Simulation summary

- BaAl2Si2(001) surface in I4/mmm, terminated by a half layer of Ba, with Si beneath: r²SCAN workfunction 1.57 eV
- Ca2Zn3Ga(001) surface in Cm, CaZn-terminated, with Ga beneath: r²SCAN workfunction 2.78 eV
- Cu2SiTe3(021) surface in Cc, terminated by a half layer of Te, with Cu, Te and Si beneath: r²SCAN+rVV10 workfunction 4.49 eV
- BaInGa(001) surface in C2/m, Ba-terminated, with In beneath: r²SCAN workfunction 2.48 eV
- Sc2WMn3(110) surface in C2/m, Mn-terminated, with Sc beneath: r²SCAN workfunction 3.41 eV
- CrRhSnO6(001) surface in P4_2nm, SnO2-terminated, with RhO2 beneath: r²SCAN workfunction 5.55 eV
- NbV2S(010) surface in Cmcm, S-terminated, with 2 V beneath: r²SCAN workfunction 4.35 eV
- SrPtAl2(001) surface in Cmcm, Al-terminated, with SrPt beneath: r²SCAN workfunction 3.78 eV
- La3Ni4Ga2 in C2/m, (010) surface, ending in La3Ni4Ga2 over La3Ni4Ga2: r²SCAN workfunction 3.13 eV
- Nb3P(001) surface in P4_2/n, terminated by Nb (out of NbP), with P (out of NbP) and 2 Nb beneath: r²SCAN workfunction 4.11 eV
- tetrapalladium sulfide (Pd4S) in P-42_1c, (101) face, Pd-terminated, with Pd and 2 Pd beneath: r²SCAN workfunction 4.82 eV
- Sc3CuO(101) surface in P4/mbm, Sc-terminated, with ScCuO beneath: r²SCAN workfunction 3.26 eV
- Li9Al4Sn5(10-11) surface in P-3m1, terminated by a half layer of Sn, with Li and Li beneath: r²SCAN workfunction 3.76 eV
- xifengite (Fe5Si3), (0001) face, terminated by 2 Fe, with Fe3Si3 beneath: r²SCAN workfunction 3.78 eV
- CaBe13(110) surface in Fm-3c, Be-terminated, with 2 Be beneath: r²SCAN workfunction 4.51 eV
- Sr3CuFe2O8(010) surface in Pmmm, CuFe2O5-terminated, with Sr3O3 beneath: r²SCAN workfunction 5.91 eV
- TiAu(100) surface in P4/mmm, terminated by a half layer of Au, with Ti beneath: r²SCAN workfunction 4.31 eV
- TmBe13(111) surface in Fm-3c, terminated by 3 Be, with Tm beneath: r²SCAN workfunction 4.42 eV
- Y4AuTe3(201) surface in Cmmm, Y-terminated, with Y2AuTe3 beneath: r²SCAN+rVV10 workfunction 3.23 eV
- Bi2SbSe3(0001) surface in P-3m1, Se-terminated, with Bi, Se, Bi, Se and Sb beneath: r²SCAN+rVV10 workfunction 4.92 eV
- SrMgGa3(112) surface in I-4m2, Ga-terminated, with SrMgGa beneath: r²SCAN workfunction 3.77 eV
- YNiIn2(010) surface in Cmcm, Y-terminated, with 2 In beneath: r²SCAN workfunction 3.23 eV
- V4GaAlN2 in P-6m2, (10-10) surface, ending in Al (out of V2Al) over 2 V (out of V2Ga) and 2 N: r²SCAN workfunction 3.96 eV
- Cr3Si-type Nb3Pt(110) surface, Nb-terminated, with Pt beneath: r²SCAN workfunction 3.70 eV
- LaPd2Ge in Pnma, (101) surface, ending in La over La and Ge: r²SCAN workfunction 2.90 eV
- MgHf2Rh4Zn(0001) surface in R-3m, Mg-terminated, with Rh beneath: r²SCAN workfunction 3.60 eV
- Cu2GeSe3 in Cc, (001) surface, ending in 3 Se over Ge: r²SCAN workfunction 5.91 eV
- 211 MAX phase chromium aluminum carbide(10-11) surface, Cr-terminated, with C beneath: r²SCAN workfunction 4.09 eV
- LaRu2RhB2(110) surface in Cmmm, terminated by a half layer of LaRu, with B beneath: r²SCAN workfunction 2.63 eV
- FePd7(001) surface in I4/mmm, terminated by 2 Pd, with FePd beneath: r²SCAN workfunction 4.80 eV
- cubic Laves phase UMn2(111) surface, U-terminated, with Mn beneath: r²SCAN workfunction 3.66 eV
- TaMnRuRh(111) surface in F-43m, terminated by a half layer of Rh, with Ta beneath: r²SCAN workfunction 4.00 eV